Relaxed structures from a DFT study of Mn substituting for Ni at the coincidence interface of NiAl(110) with two sheets of graphene

They can include metastable forms and reference structures, such as a clean host or a free molecule. Learned potentials proposed many of the starting structures, and made any amorphous part.

A periodic cell (Al54C80MnNi53, net moment 4.2 μB), relaxed in r2SCAN+rVV10 with the first 58 atoms held:
188
Lattice="8.5725 0 0 0 12.1234 0 -4.1205 0 20.717" pbc="T T T"
C -2.242 1.199 15.523
C -0.816 1.199 15.523
C 2.044 1.199 15.521
C 3.47 1.199 15.521
C -2.959 2.412 15.52
C -0.099 2.412 15.523
C 1.327 2.412 15.523
C 4.187 2.412 15.52
C -2.242 3.624 15.518
C -0.817 3.624 15.521
C 2.045 3.624 15.52
C 3.47 3.624 15.517
C -2.959 4.836 15.518
C -0.098 4.836 15.52
C 1.327 4.836 15.518
C 4.188 4.836 15.517
C -2.242 6.049 15.521
C -0.816 6.049 15.519
C 2.044 6.049 15.517
C 3.47 6.049 15.518
C -2.959 7.262 15.518
C -0.098 7.261 15.52
C 1.327 7.261 15.518
C 4.188 7.262 15.517
C -2.242 8.473 15.518
C -0.817 8.473 15.521
C 2.045 8.473 15.52
C 3.47 8.473 15.517
C -2.959 9.685 15.52
C -0.099 9.686 15.523
C 1.327 9.686 15.523
C 4.187 9.686 15.52
C -2.242 10.898 15.523
C -0.816 10.898 15.523
C 2.044 10.899 15.521
C 3.47 10.899 15.521
C -2.96 12.11 15.522
C -0.098 12.11 15.523
C 1.327 12.11 15.521
C 4.188 12.11 15.52
Al -2.02 2.006 19.077
Al 0.838 2.009 19.075
Al 3.696 2.007 19.075
Al -2.019 6.049 19.073
Al 0.839 6.049 19.079
Al 3.695 6.049 19.073
Al -2.02 10.091 19.077
Al 0.838 10.088 19.075
Al 3.696 10.09 19.075
Ni -3.449 4.03 19.255
Ni -0.593 4.028 19.253
Ni 2.267 4.027 19.254
Ni -3.449 8.068 19.255
Ni -0.593 8.07 19.253
Ni 2.267 8.07 19.254
Ni -3.45 12.11 19.255
Ni -0.588 12.11 19.254
Ni 2.263 12.11 19.255
Al 2.101 4.029 0.447
Al 4.958 4.03 0.445
Al 7.815 4.029 0.446
Ni 0.672 2.009 0.47
Ni 3.53 2.009 0.47
Ni 6.386 2.009 0.47
Ni 0.672 6.05 0.469
Ni 3.529 6.05 0.469
Ni 6.388 6.05 0.47
Al 2.101 8.072 0.452
Al 4.958 8.072 0.451
Al 7.815 8.072 0.452
Ni 0.671 10.091 0.481
Ni 3.53 10.091 0.481
Ni 6.387 10.091 0.482
Al 2.101 12.11 0.452
Al 4.958 12.11 0.453
Al 7.815 12.11 0.452
Al 2.101 2.009 2.476
Al 4.959 2.009 2.476
Al 7.815 2.009 2.476
Ni 0.67 4.031 2.455
Ni 3.531 4.031 2.455
Ni 6.387 4.031 2.46
Al 2.1 6.054 2.476
Al 4.959 6.053 2.476
Al 7.815 6.053 2.476
Ni 0.67 8.073 2.469
Ni 3.531 8.073 2.469
Ni 6.387 8.072 2.47
Al 2.101 10.093 2.495
Al 4.958 10.093 2.498
Al 7.815 10.093 2.498
Ni 0.67 12.112 2.469
Ni 3.531 12.112 2.47
Ni 6.387 12.113 2.47
Ni 0.667 2.014 4.495
Ni 3.534 2.014 4.495
Ni 6.387 2.015 4.5
Al -0.757 4.033 4.486
Al 2.101 4.033 4.476
Al 4.958 4.034 4.486
Ni 0.668 6.053 4.495
Ni 3.533 6.053 4.496
Ni 6.387 6.051 4.5
Al -0.76 8.075 4.504
Al 2.101 8.077 4.497
Al 4.961 8.075 4.504
Ni 0.674 10.095 4.535
Ni 3.527 10.095 4.535
Ni 6.387 10.095 4.537
Al -0.76 12.115 4.504
Al 2.101 12.113 4.496
Al 4.961 12.115 4.504
Al -0.753 2.02 6.515
Al 2.1 2.009 6.492
Al 4.955 2.019 6.515
Ni 0.68 4.035 6.487
Ni 3.521 4.035 6.487
Ni 6.387 4.035 6.493
Al -0.754 6.051 6.514
Al 2.101 6.061 6.494
Al 4.955 6.05 6.514
Ni 0.674 8.083 6.508
Ni 3.527 8.083 6.508
Ni 6.387 8.08 6.532
Ni 0.675 12.11 6.508
Ni 3.526 12.11 6.508
Ni 6.387 12.114 6.532
Al -0.766 10.097 6.556
Al 2.101 10.096 6.58
Al 4.968 10.097 6.556
Ni 0.715 2.049 8.417
Ni 3.487 2.049 8.416
Ni 6.387 2.041 8.43
Ni 0.709 6.022 8.418
Ni 3.492 6.022 8.418
Ni 6.387 6.032 8.429
Ni 0.601 10.099 8.49
Ni 3.601 10.099 8.489
Al -0.694 0.11 8.618
Al 4.895 0.109 8.62
Al -0.752 4.035 8.605
Al 2.101 4.038 8.627
Al 4.953 4.035 8.605
Al -0.694 7.965 8.622
Al 4.895 7.964 8.622
Al 2.101 8.079 8.62
Al 2.101 12.114 8.626
Mn 6.387 10.098 8.881
C -0.854 1.153 12.19
C 0.57 1.153 12.185
C 3.432 1.153 12.186
C 4.856 1.153 12.19
C -1.574 2.365 12.181
C 1.289 2.365 12.18
C 2.713 2.365 12.18
C 5.575 2.365 12.182
C -0.855 3.577 12.176
C 0.57 3.577 12.177
C 3.431 3.577 12.177
C 4.856 3.577 12.176
C -1.573 4.79 12.18
C 1.288 4.79 12.177
C 2.713 4.79 12.176
C 5.575 4.79 12.18
C -0.854 6.002 12.187
C 0.57 6.002 12.182
C 3.432 6.002 12.182
C 4.856 6.002 12.186
C -1.573 7.213 12.193
C 1.289 7.214 12.188
C 2.713 7.214 12.188
C 5.575 7.213 12.194
C -0.854 8.425 12.196
C 0.57 8.426 12.195
C 3.431 8.426 12.196
C 4.856 8.425 12.197
C -1.573 9.639 12.198
C 1.289 9.639 12.197
C 2.713 9.639 12.197
C 5.574 9.639 12.2
C -0.854 10.852 12.202
C 0.57 10.851 12.197
C 3.431 10.851 12.198
C 4.855 10.851 12.203
C -1.573 12.064 12.2
C 1.288 12.063 12.19
C 2.713 12.064 12.19
C 5.574 12.064 12.201

A periodic cell (Al54C80MnNi53, net moment 4.2 μB), relaxed in r2SCAN+rVV10 with the first 58 atoms held:
188
Lattice="8.5725 0 0 0 12.1234 0 -4.1205 0 20.717" pbc="T T T"
C -2.242 1.199 15.523
C -0.816 1.199 15.523
C 2.044 1.199 15.521
C 3.47 1.199 15.521
C -2.959 2.412 15.52
C -0.099 2.412 15.523
C 1.327 2.412 15.523
C 4.187 2.412 15.52
C -2.242 3.624 15.518
C -0.817 3.624 15.521
C 2.045 3.624 15.52
C 3.47 3.624 15.517
C -2.959 4.836 15.518
C -0.098 4.836 15.52
C 1.327 4.836 15.518
C 4.188 4.836 15.517
C -2.242 6.049 15.521
C -0.816 6.049 15.519
C 2.044 6.049 15.517
C 3.47 6.049 15.518
C -2.959 7.262 15.518
C -0.098 7.261 15.52
C 1.327 7.261 15.518
C 4.188 7.262 15.517
C -2.242 8.473 15.518
C -0.817 8.473 15.521
C 2.045 8.473 15.52
C 3.47 8.473 15.517
C -2.959 9.685 15.52
C -0.099 9.686 15.523
C 1.327 9.686 15.523
C 4.187 9.686 15.52
C -2.242 10.898 15.523
C -0.816 10.898 15.523
C 2.044 10.899 15.521
C 3.47 10.899 15.521
C -2.96 12.11 15.522
C -0.098 12.11 15.523
C 1.327 12.11 15.521
C 4.188 12.11 15.52
Al -2.02 2.006 19.077
Al 0.838 2.009 19.075
Al 3.696 2.007 19.075
Al -2.019 6.049 19.073
Al 0.839 6.049 19.079
Al 3.695 6.049 19.073
Al -2.02 10.091 19.077
Al 0.838 10.088 19.075
Al 3.696 10.09 19.075
Ni -3.449 4.03 19.255
Ni -0.593 4.028 19.253
Ni 2.267 4.027 19.254
Ni -3.449 8.068 19.255
Ni -0.593 8.07 19.253
Ni 2.267 8.07 19.254
Ni -3.45 12.11 19.255
Ni -0.588 12.11 19.254
Ni 2.263 12.11 19.255
Al 2.101 12.11 0.445
Al 4.958 12.11 0.448
Al 7.816 12.11 0.446
Ni 0.672 2.007 0.47
Ni 3.53 2.007 0.47
Ni 6.387 2.007 0.47
Al 2.101 4.029 0.452
Al 4.958 4.03 0.452
Al 7.816 4.029 0.452
Ni 0.672 6.048 0.482
Ni 3.529 6.048 0.481
Ni 6.388 6.048 0.481
Al 2.101 8.068 0.452
Al 4.958 8.067 0.452
Al 7.816 8.067 0.452
Ni 0.672 10.09 0.47
Ni 3.53 10.09 0.47
Ni 6.387 10.09 0.47
Al 2.1 2.009 2.476
Al 4.959 2.009 2.476
Al 7.817 2.009 2.476
Ni 0.673 4.028 2.47
Ni 3.528 4.029 2.469
Ni 6.389 4.029 2.469
Al 2.101 6.048 2.498
Al 4.959 6.048 2.495
Al 7.817 6.048 2.498
Ni 0.672 8.068 2.47
Ni 3.528 8.068 2.469
Ni 6.389 8.068 2.469
Al 2.1 10.087 2.476
Al 4.959 10.087 2.476
Al 7.817 10.087 2.476
Ni 0.672 12.11 2.46
Ni 3.528 12.11 2.455
Ni 6.389 12.11 2.455
Ni 0.673 2.004 4.5
Ni 3.526 2.005 4.495
Ni 6.392 2.005 4.496
Al -0.753 4.028 4.504
Al 2.099 4.028 4.504
Al 4.959 4.03 4.497
Ni 0.673 6.048 4.537
Ni 3.533 6.048 4.536
Ni 6.386 6.048 4.536
Al -0.753 8.067 4.504
Al 2.099 8.067 4.504
Al 4.96 8.066 4.497
Ni 0.673 10.092 4.5
Ni 3.526 10.09 4.495
Ni 6.393 10.091 4.496
Al -0.756 12.11 4.486
Al 2.102 12.109 4.486
Al 4.959 12.11 4.477
Al -0.758 2.001 6.515
Al 2.105 2.001 6.514
Al 4.959 2.012 6.493
Ni 0.673 4.03 6.532
Ni 3.534 4.034 6.507
Ni 6.386 4.034 6.508
Ni 0.673 8.066 6.532
Ni 3.534 8.061 6.507
Ni 6.386 8.061 6.509
Al -0.758 10.094 6.515
Al 2.105 10.094 6.514
Al 4.959 10.083 6.493
Ni 0.674 12.109 6.493
Ni 3.539 12.109 6.487
Ni 6.379 12.109 6.487
Al -0.745 6.048 6.556
Al 2.092 6.048 6.557
Al 4.96 6.048 6.581
Ni 0.675 1.981 8.431
Ni 3.57 1.971 8.417
Ni 6.348 1.974 8.416
Ni 0.675 10.114 8.431
Ni 3.57 10.124 8.417
Ni 6.348 10.121 8.416
Ni 3.459 6.048 8.492
Ni 6.463 6.047 8.489
Al -0.819 3.912 8.622
Al 2.166 3.914 8.617
Al 4.959 4.03 8.624
Al 4.96 8.065 8.624
Al -0.818 8.183 8.623
Al 2.166 8.181 8.616
Al -0.762 12.109 8.603
Al 2.107 12.11 8.607
Al 4.961 12.109 8.629
Mn 0.672 6.048 8.888
C -1.53 0.012 12.181
C 1.332 0.012 12.177
C 2.756 0.012 12.176
C 5.618 0.012 12.181
C -0.811 1.224 12.184
C 0.613 1.224 12.181
C 3.475 1.224 12.18
C 4.899 1.224 12.182
C -1.53 2.436 12.188
C 1.332 2.436 12.187
C 2.756 2.436 12.185
C 5.618 2.436 12.188
C -0.812 3.648 12.194
C 0.613 3.648 12.194
C 3.475 3.648 12.192
C 4.9 3.648 12.191
C -1.531 4.861 12.201
C 1.332 4.86 12.192
C 2.757 4.861 12.195
C 5.618 4.861 12.2
C -0.813 6.073 12.2
C 0.612 6.073 12.188
C 3.476 6.073 12.197
C 4.899 6.073 12.201
C -1.531 7.286 12.2
C 1.332 7.287 12.192
C 2.757 7.286 12.195
C 5.618 7.285 12.199
C -0.812 8.498 12.194
C 0.613 8.499 12.193
C 3.475 8.498 12.192
C 4.9 8.498 12.191
C -1.53 9.711 12.188
C 1.332 9.711 12.187
C 2.756 9.711 12.185
C 5.618 9.711 12.188
C -0.811 10.922 12.183
C 0.613 10.922 12.18
C 3.475 10.922 12.18
C 4.899 10.922 12.182

A periodic cell (Al54C80MnNi53, net moment 4.2 μB), relaxed in r2SCAN+rVV10 with the first 58 atoms held:
188
Lattice="8.5725 0 0 0 12.1234 0 -4.1205 0 20.717" pbc="T T T"
C -2.242 1.199 15.523
C -0.816 1.199 15.523
C 2.044 1.199 15.521
C 3.47 1.199 15.521
C -2.959 2.412 15.52
C -0.099 2.412 15.523
C 1.327 2.412 15.523
C 4.187 2.412 15.52
C -2.242 3.624 15.518
C -0.817 3.624 15.521
C 2.045 3.624 15.52
C 3.47 3.624 15.517
C -2.959 4.836 15.518
C -0.098 4.836 15.52
C 1.327 4.836 15.518
C 4.188 4.836 15.517
C -2.242 6.049 15.521
C -0.816 6.049 15.519
C 2.044 6.049 15.517
C 3.47 6.049 15.518
C -2.959 7.262 15.518
C -0.098 7.261 15.52
C 1.327 7.261 15.518
C 4.188 7.262 15.517
C -2.242 8.473 15.518
C -0.817 8.473 15.521
C 2.045 8.473 15.52
C 3.47 8.473 15.517
C -2.959 9.685 15.52
C -0.099 9.686 15.523
C 1.327 9.686 15.523
C 4.187 9.686 15.52
C -2.242 10.898 15.523
C -0.816 10.898 15.523
C 2.044 10.899 15.521
C 3.47 10.899 15.521
C -2.96 12.11 15.522
C -0.098 12.11 15.523
C 1.327 12.11 15.521
C 4.188 12.11 15.52
Al -2.02 2.006 19.077
Al 0.838 2.009 19.075
Al 3.696 2.007 19.075
Al -2.019 6.049 19.073
Al 0.839 6.049 19.079
Al 3.695 6.049 19.073
Al -2.02 10.091 19.077
Al 0.838 10.088 19.075
Al 3.696 10.09 19.075
Ni -3.449 4.03 19.255
Ni -0.593 4.028 19.253
Ni 2.267 4.027 19.254
Ni -3.449 8.068 19.255
Ni -0.593 8.07 19.253
Ni 2.267 8.07 19.254
Ni -3.45 12.11 19.255
Ni -0.588 12.11 19.254
Ni 2.263 12.11 19.255
Al 2.1 8.07 0.443
Al 4.958 8.069 0.448
Al 7.815 8.069 0.449
Ni 0.671 2.008 0.476
Ni 3.53 2.008 0.476
Ni 6.386 2.008 0.474
Al 2.1 4.027 0.451
Al 4.958 4.028 0.451
Al 7.815 4.027 0.451
Ni 0.67 6.048 0.47
Ni 3.53 6.048 0.47
Ni 6.388 6.048 0.476
Ni 0.67 10.091 0.471
Ni 3.531 10.091 0.471
Ni 6.387 10.091 0.476
Al 2.101 12.111 0.451
Al 4.958 12.112 0.453
Al 7.814 12.112 0.451
Al 2.1 2.008 2.487
Al 4.959 2.008 2.487
Al 7.814 2.008 2.487
Ni 0.67 4.028 2.467
Ni 3.531 4.029 2.467
Ni 6.387 4.034 2.471
Al 2.1 6.047 2.477
Al 4.959 6.048 2.486
Al 7.815 6.048 2.486
Ni 0.679 8.07 2.452
Ni 3.522 8.07 2.451
Ni 6.387 8.07 2.459
Al 2.1 10.093 2.477
Al 4.959 10.091 2.486
Al 7.814 10.091 2.486
Ni 0.67 12.111 2.467
Ni 3.531 12.111 2.468
Ni 6.387 12.106 2.472
Ni 0.67 2.009 4.518
Ni 3.531 2.009 4.518
Ni 6.387 2.009 4.516
Al -0.756 4.027 4.497
Al 2.101 4.024 4.496
Al 4.957 4.027 4.497
Ni 0.686 6.043 4.503
Ni 3.515 6.043 4.503
Ni 6.387 6.074 4.548
Al -0.728 8.07 4.463
Al 2.1 8.07 4.503
Al 4.928 8.07 4.462
Ni 0.685 10.097 4.503
Ni 3.515 10.098 4.503
Ni 6.386 10.066 4.549
Al -0.756 12.114 4.498
Al 2.1 12.117 4.495
Al 4.957 12.114 4.497
Ni 0.691 0.006 6.519
Ni 3.51 0.006 6.519
Al -0.757 2.009 6.539
Al 2.1 2.01 6.536
Al 4.958 2.009 6.539
Ni 0.69 4.013 6.519
Ni 3.511 4.013 6.519
Ni 6.387 4.022 6.507
Al -0.708 5.981 6.525
Al 4.908 5.981 6.526
Al 2.101 6.055 6.536
Ni 0.638 8.071 6.52
Ni 3.562 8.071 6.52
Al 2.1 10.087 6.534
Al -0.708 10.161 6.527
Al 4.908 10.161 6.526
Ni 6.386 12.12 6.507
Mn 6.386 8.071 6.63
Ni 6.388 6.103 8.418
Ni 6.385 10.04 8.419
Ni 0.675 2.009 8.457
Ni 3.526 2.009 8.457
Ni 6.386 2.012 8.453
Ni 0.674 6.042 8.462
Ni 3.527 6.042 8.461
Ni 0.68 10.103 8.46
Ni 3.521 10.104 8.46
Al -0.764 4.03 8.636
Al 2.101 4.027 8.64
Al 4.965 4.031 8.636
Al 2.101 8.07 8.627
Al -0.765 12.112 8.633
Al 2.1 12.119 8.645
Al 4.966 12.112 8.634
Al -0.684 8.074 8.782
Al 4.885 8.073 8.783
C -1.55 0.011 12.191
C 1.312 0.011 12.188
C 2.736 0.011 12.187
C 5.598 0.011 12.192
C -0.831 1.224 12.189
C 0.593 1.224 12.186
C 3.455 1.224 12.186
C 4.879 1.224 12.189
C -1.55 2.435 12.189
C 1.312 2.436 12.187
C 2.736 2.436 12.188
C 5.598 2.436 12.19
C -0.832 3.648 12.191
C 0.593 3.648 12.191
C 3.455 3.648 12.192
C 4.879 3.648 12.191
C -1.55 4.861 12.198
C 1.312 4.861 12.196
C 2.736 4.861 12.195
C 5.598 4.861 12.199
C -0.831 6.072 12.206
C 0.593 6.073 12.202
C 3.455 6.073 12.202
C 4.879 6.072 12.205
C -1.55 7.284 12.206
C 1.312 7.285 12.207
C 2.736 7.285 12.206
C 5.598 7.284 12.206
C -0.831 8.498 12.203
C 0.594 8.498 12.207
C 3.454 8.498 12.207
C 4.879 8.498 12.203
C -1.551 9.711 12.201
C 1.312 9.71 12.203
C 2.736 9.71 12.203
C 5.598 9.711 12.202
C -0.831 10.922 12.197
C 0.593 10.922 12.194
C 3.455 10.922 12.195
C 4.879 10.922 12.197

A periodic cell (Al54C80MnNi53, net moment 4.2 μB), relaxed in r2SCAN+rVV10 with the first 58 atoms held:
188
Lattice="8.5725 0 0 0 12.1234 0 -4.1205 0 20.717" pbc="T T T"
C -2.242 1.199 15.523
C -0.816 1.199 15.523
C 2.044 1.199 15.521
C 3.47 1.199 15.521
C -2.959 2.412 15.52
C -0.099 2.412 15.523
C 1.327 2.412 15.523
C 4.187 2.412 15.52
C -2.242 3.624 15.518
C -0.817 3.624 15.521
C 2.045 3.624 15.52
C 3.47 3.624 15.517
C -2.959 4.836 15.518
C -0.098 4.836 15.52
C 1.327 4.836 15.518
C 4.188 4.836 15.517
C -2.242 6.049 15.521
C -0.816 6.049 15.519
C 2.044 6.049 15.517
C 3.47 6.049 15.518
C -2.959 7.262 15.518
C -0.098 7.261 15.52
C 1.327 7.261 15.518
C 4.188 7.262 15.517
C -2.242 8.473 15.518
C -0.817 8.473 15.521
C 2.045 8.473 15.52
C 3.47 8.473 15.517
C -2.959 9.685 15.52
C -0.099 9.686 15.523
C 1.327 9.686 15.523
C 4.187 9.686 15.52
C -2.242 10.898 15.523
C -0.816 10.898 15.523
C 2.044 10.899 15.521
C 3.47 10.899 15.521
C -2.96 12.11 15.522
C -0.098 12.11 15.523
C 1.327 12.11 15.521
C 4.188 12.11 15.52
Al -2.02 2.006 19.077
Al 0.838 2.009 19.075
Al 3.696 2.007 19.075
Al -2.019 6.049 19.073
Al 0.839 6.049 19.079
Al 3.695 6.049 19.073
Al -2.02 10.091 19.077
Al 0.838 10.088 19.075
Al 3.696 10.09 19.075
Ni -3.449 4.03 19.255
Ni -0.593 4.028 19.253
Ni 2.267 4.027 19.254
Ni -3.449 8.068 19.255
Ni -0.593 8.07 19.253
Ni 2.267 8.07 19.254
Ni -3.45 12.11 19.255
Ni -0.588 12.11 19.254
Ni 2.263 12.11 19.255
Al 2.1 4.027 0.446
Al 4.958 4.028 0.446
Al 7.816 4.027 0.446
Ni 0.672 2.007 0.47
Ni 3.53 2.007 0.47
Ni 6.387 2.007 0.47
Ni 0.672 6.048 0.47
Ni 3.529 6.048 0.469
Ni 6.388 6.048 0.47
Al 2.1 8.07 0.452
Al 4.958 8.07 0.452
Al 7.816 8.07 0.452
Ni 0.672 10.089 0.482
Ni 3.53 10.089 0.481
Ni 6.387 10.089 0.481
Al 2.101 12.108 0.452
Al 4.958 12.108 0.454
Al 7.815 12.108 0.452
Al 2.1 2.004 2.476
Al 4.958 2.004 2.477
Al 7.816 2.004 2.476
Ni 0.672 4.026 2.46
Ni 3.528 4.026 2.455
Ni 6.388 4.027 2.455
Al 2.1 6.049 2.476
Al 4.958 6.049 2.476
Al 7.817 6.049 2.476
Ni 0.672 8.068 2.47
Ni 3.528 8.068 2.469
Ni 6.389 8.068 2.47
Al 2.101 10.088 2.498
Al 4.958 10.088 2.495
Al 7.816 10.088 2.498
Ni 0.672 12.108 2.47
Ni 3.527 12.108 2.47
Ni 6.389 12.108 2.47
Ni 0.672 2.007 4.5
Ni 3.525 2.006 4.496
Ni 6.392 2.006 4.496
Al -0.757 4.025 4.486
Al 2.101 4.025 4.486
Al 4.958 4.025 4.477
Ni 0.672 6.043 4.5
Ni 3.525 6.044 4.495
Ni 6.392 6.044 4.496
Al -0.754 8.067 4.505
Al 2.098 8.067 4.504
Al 4.958 8.069 4.497
Ni 0.672 10.086 4.537
Ni 3.532 10.087 4.536
Ni 6.385 10.087 4.536
Al -0.753 12.106 4.505
Al 2.097 12.106 4.505
Al 4.958 12.105 4.497
Al -0.76 2.009 6.515
Al 2.103 2.009 6.516
Al 4.958 1.998 6.494
Ni 0.673 4.024 6.493
Ni 3.539 4.024 6.488
Ni 6.378 4.024 6.488
Al -0.76 6.039 6.516
Al 2.104 6.04 6.514
Al 4.959 6.051 6.492
Ni 0.672 8.068 6.532
Ni 3.533 8.072 6.508
Ni 6.384 8.072 6.508
Ni 0.671 12.103 6.533
Ni 3.532 12.099 6.509
Ni 6.385 12.1 6.509
Al -0.747 10.086 6.556
Al 2.091 10.086 6.557
Al 4.959 10.086 6.582
Ni 0.671 2.027 8.431
Ni 3.57 2.038 8.417
Ni 6.348 2.037 8.417
Ni 0.675 6.02 8.431
Ni 3.57 6.01 8.415
Ni 6.344 6.01 8.418
Ni 3.456 10.084 8.49
Ni 6.463 10.085 8.492
Al -0.821 0.096 8.624
Al 2.165 0.096 8.621
Al -0.762 4.025 8.602
Al 2.106 4.023 8.606
Al 4.958 4.022 8.632
Al -0.82 7.949 8.62
Al 2.166 7.951 8.622
Al 4.958 8.07 8.624
Al 4.957 12.102 8.622
Mn 0.671 10.085 8.885
C -1.487 0.008 12.191
C -0.062 0.009 12.19
C 2.8 0.008 12.195
C 4.225 0.008 12.194
C -2.205 1.221 12.187
C 0.657 1.221 12.186
C 2.081 1.22 12.188
C 4.943 1.22 12.188
C -1.486 2.432 12.181
C -0.063 2.432 12.181
C 2.8 2.432 12.181
C 4.224 2.432 12.182
C -2.205 3.644 12.177
C 0.656 3.644 12.176
C 2.081 3.644 12.176
C 4.943 3.644 12.175
C -1.487 4.857 12.175
C -0.062 4.857 12.175
C 2.8 4.857 12.177
C 4.224 4.857 12.178
C -2.206 6.069 12.178
C 0.657 6.069 12.178
C 2.081 6.069 12.182
C 4.943 6.069 12.182
C -1.487 7.281 12.183
C -0.062 7.281 12.185
C 2.8 7.281 12.189
C 4.224 7.281 12.188
C -2.205 8.494 12.191
C 0.657 8.493 12.192
C 2.082 8.494 12.196
C 4.943 8.494 12.19
C -1.488 9.706 12.194
C -0.063 9.706 12.191
C 2.801 9.706 12.201
C 4.224 9.707 12.198
C -2.206 10.918 12.195
C 0.657 10.919 12.191
C 2.082 10.918 12.199
C 4.943 10.918 12.197

A slab (Al54C80MnNi53, net moment 4.1 μB), relaxed in r2SCAN+rVV10 with the first 58 atoms held:
188
Lattice="8.5725 0 0 0 12.1234 0 0 0 30.2" pbc="T T F"
C 2.044 1.199 9.864
C 3.47 1.199 9.864
C 6.331 1.199 9.865
C 7.757 1.199 9.866
C 1.327 2.412 9.865
C 4.187 2.412 9.863
C 5.614 2.412 9.862
C 8.474 2.412 9.865
C 2.045 3.624 9.863
C 3.47 3.624 9.86
C 6.331 3.624 9.861
C 7.756 3.624 9.864
C 1.327 4.836 9.861
C 4.188 4.836 9.86
C 5.614 4.836 9.861
C 8.475 4.836 9.862
C 2.044 6.049 9.86
C 3.47 6.049 9.861
C 6.331 6.049 9.863
C 7.757 6.049 9.862
C 1.327 7.261 9.861
C 4.188 7.262 9.86
C 5.614 7.262 9.861
C 8.475 7.261 9.862
C 2.045 8.473 9.863
C 3.47 8.473 9.86
C 6.331 8.473 9.861
C 7.756 8.473 9.864
C 1.327 9.686 9.865
C 4.187 9.686 9.863
C 5.614 9.685 9.862
C 8.474 9.686 9.865
C 2.044 10.899 9.864
C 3.47 10.899 9.864
C 6.331 10.898 9.865
C 7.757 10.898 9.866
C 1.327 12.11 9.864
C 4.188 12.11 9.863
C 5.613 12.11 9.865
C 8.475 12.11 9.866
Al 0.838 2.009 13.417
Al 3.696 2.007 13.418
Al 6.553 2.006 13.42
Al 0.839 6.049 13.422
Al 3.695 6.049 13.416
Al 6.554 6.049 13.416
Al 0.838 10.088 13.417
Al 3.696 10.09 13.418
Al 6.553 10.091 13.42
Ni 2.267 4.027 13.597
Ni 5.124 4.03 13.598
Ni 7.98 4.028 13.596
Ni 2.267 8.07 13.597
Ni 5.124 8.068 13.598
Ni 7.98 8.07 13.596
Ni 2.263 12.11 13.598
Ni 5.123 12.11 13.597
Ni 7.985 12.11 13.596
C 0.656 1.194 6.492
C 3.517 1.194 6.492
C 4.942 1.194 6.492
C 7.804 1.194 6.492
C 1.374 2.406 6.491
C 2.799 2.406 6.491
C 5.66 2.406 6.491
C 7.085 2.406 6.491
C 0.656 3.618 6.491
C 3.517 3.619 6.491
C 4.942 3.618 6.491
C 7.804 3.619 6.491
C 1.374 4.831 6.49
C 2.799 4.831 6.49
C 5.66 4.831 6.49
C 7.085 4.831 6.49
C 0.656 6.043 6.49
C 3.517 6.043 6.49
C 4.942 6.043 6.49
C 7.804 6.043 6.49
C 1.374 7.256 6.49
C 2.799 7.255 6.49
C 5.66 7.256 6.49
C 7.085 7.255 6.49
C 0.656 8.468 6.491
C 3.517 8.468 6.491
C 4.942 8.468 6.491
C 7.804 8.468 6.491
C 1.374 9.68 6.491
C 2.799 9.68 6.491
C 5.66 9.68 6.491
C 7.085 9.68 6.491
C 0.656 10.893 6.492
C 3.517 10.893 6.492
C 4.942 10.893 6.492
C 7.804 10.893 6.492
C 1.374 12.105 6.492
C 2.799 12.105 6.492
C 5.66 12.105 6.492
C 7.085 12.105 6.492
Ni 2.266 2.008 15.53
Ni 5.124 2.007 15.53
Ni 7.982 2.007 15.53
Al 0.837 4.03 15.513
Al 3.695 4.03 15.514
Al 6.553 4.029 15.514
Ni 2.267 6.049 15.542
Ni 5.124 6.049 15.541
Ni 7.981 6.049 15.541
Al 0.837 8.068 15.513
Al 3.695 8.068 15.514
Al 6.553 8.068 15.514
Ni 2.266 10.09 15.53
Ni 5.124 10.09 15.53
Ni 7.982 10.09 15.53
Al 0.838 12.11 15.508
Al 3.694 12.111 15.507
Al 6.553 12.11 15.506
Al 0.839 2.01 17.537
Al 3.694 2.01 17.537
Al 6.553 2.01 17.537
Ni 2.266 4.029 17.531
Ni 5.122 4.029 17.53
Ni 7.983 4.029 17.53
Ni 2.266 8.069 17.531
Ni 5.122 8.069 17.53
Ni 7.983 8.069 17.53
Al 0.839 10.088 17.537
Al 3.694 10.088 17.537
Al 6.553 10.088 17.537
Ni 2.266 12.111 17.52
Ni 5.122 12.111 17.514
Ni 7.983 12.11 17.514
Al 0.837 6.049 17.558
Al 3.696 6.049 17.558
Al 6.552 6.049 17.555
Al 0.837 12.111 19.545
Al 3.695 12.111 19.545
Al 6.552 12.111 19.535
Ni 2.266 2.006 19.561
Ni 5.119 2.007 19.556
Ni 7.987 2.007 19.555
Al 0.841 4.029 19.566
Al 3.692 4.029 19.565
Al 6.553 4.031 19.559
Ni 2.266 6.049 19.592
Ni 5.128 6.049 19.594
Ni 7.977 6.049 19.593
Al 0.841 8.069 19.565
Al 3.692 8.068 19.566
Al 6.552 8.067 19.559
Ni 2.266 10.092 19.561
Ni 5.118 10.091 19.555
Ni 7.986 10.091 19.556
Al 6.552 2.014 21.55
Al 6.553 10.084 21.55
Ni 5.133 12.111 21.548
Ni 7.972 12.111 21.548
Al 0.835 2.004 21.574
Al 3.697 2.004 21.574
Ni 2.266 4.035 21.6
Ni 5.126 4.035 21.573
Ni 7.98 4.035 21.573
Al 0.843 6.049 21.605
Al 3.689 6.049 21.605
Al 6.553 6.049 21.642
Ni 2.266 8.063 21.6
Ni 5.125 8.063 21.573
Ni 7.979 8.063 21.573
Al 0.835 10.094 21.574
Al 3.697 10.094 21.574
Ni 2.266 12.111 21.553
Ni 2.266 1.982 23.487
Ni 5.165 1.973 23.472
Ni 7.94 1.974 23.471
Ni 5.042 6.048 23.546
Ni 8.063 6.05 23.546
Ni 2.266 10.116 23.487
Ni 5.165 10.124 23.471
Ni 7.94 10.125 23.472
Al 0.774 3.912 23.7
Al 3.759 3.911 23.698
Al 6.553 4.035 23.689
Al 6.552 8.063 23.689
Al 0.773 8.187 23.698
Al 3.758 8.186 23.7
Al 0.831 12.111 23.669
Al 3.701 12.11 23.669
Al 6.553 12.111 23.698
Mn 2.266 6.049 23.901
